Computed values

| compound | symmetry | system | theory | result |
|---|---|---|---|---|
| Mn<sub>3</sub>Sb<sub>4</sub>(N<sub>2</sub>H<sub>4</sub>)<sub>2</sub>(OH)<sub>2</sub>S<sub>8</sub> (010) | P-1 | Mn termination above HS, from the bulk band edges | r2SCAN+rVV10 | ionization energy 4.98 eV |
| Y<sub>2</sub>Sc<sub>2</sub>O (100) | P4/mmm | YScO termination above YSc | r2SCAN meta-GGA | electron work function 3.04 eV |
| ordered Mg<sub>0.5</sub>Cd<sub>0.5</sub>Te | R3m | lithium dopant on a cadmium site (Li<sub>Cd</sub>) | r2SCAN+rVV10 with HSE06 band edges | E(0/-) - E<sub>VBM</sub> 0.11 eV; E<sub>CBM</sub> - E(0/-) 2.11 eV |
| Ho2FeC4 | Ibam | (010) surface, ending in Ho over C | r2SCAN meta-GGA | electron work function 2.37 eV |